When a film, in (010) orientation, of CdNiF4 (~10 Å slab cut parallel to {110} of the tetragonal parent structure, with Cl occupying the outermost F sites) is calculated with DFT-HSE06, the electron affinity (EA) is 4.58 eV.
When SrYAgIn in I-4m2, tetragonal is calculated with DFT-HSE06, the DOS near EF (about ±0.4 eV) is 0.497 states/eV per atom.
When the (110) surface of Rh5Pt in P4/mmm (5.7 Å film) is calculated with DFT-PBEsol, the E_vac − EF is 5.17 eV.
We ran MACE-MPA-0 (machine-learned potential) on the (11-20) surface of CeAgGe in P63mc (4.5 Å film) and found that its specific surface energy is 0.95 J/m².